Computed values

Calculations on the etch step (*O)3Si(CH3) + HF(g) + H2O(g) → (*O)2SiF(CH3) + *OH + H2O(g) (HF breaking the Si-O back bond, with H2O as the proton's relay) on a-SiO₂ with 4.1 Si-CH₃ groups/nm² (at the Si atom initially coordinated to three O at 1.62, 1.64 and 1.67 Å and one C at 1.85 Å, breaking the 1.62 Å bond, 1.45 nm² supercell) with HSE06-D3(BJ)//r²SCAN+rVV10 with a ωB97M-V cluster correction (remark: r2SCAN+rVV10 missed its lab check on barriers; a better way to the gas may need less; may include the release of crowding strain; one patch of a glass that a learned potential made; one site of one small amorphous model) yield an effective barrier (largest energy rise from an earlier to a later state along the pathway, including desorption) of 1.01 eV.